We ran RPBE ΔSCF on r2SCAN+rVV10 geometries on a surface Pt atom (bonded to 9 Pt, and to C of the adsorbate; 0.2 Å above the adsorbate-free surface's top heavy atom; one of 3 alike) beside the adsorbed product of the step CCTBA → CO* + C11H10Co2O5* (CCTBA dissociates at its Co-C bond) on bare Pt(111) (coverage 0.94 per nm²) (remark: its lab check passed, but had no case like this; the program warned about the relaxation's electronic state; the product may have lower forms) and found that its core-level Pt 4f7/2 binding energy (from the Fermi level, calibrated to one measured line) is 71.68 eV and its core-level Pt 4f7/2 binding-energy shift (relative to the substrate's own line) is 0.61 eV.